We ran r2SCAN, from the optical spectrum on K₂GeH₂ in #2 and found that its plasma frequency ωp of the free electrons is 2.23 eV.
We ran r2SCAN on disilicon carbide in #4 and found that its D_calc is 2.85 g/cm³, its cohesive energy per atom is 5.26 eV per atom and its DOS at EF is 0.07 per eV per atom.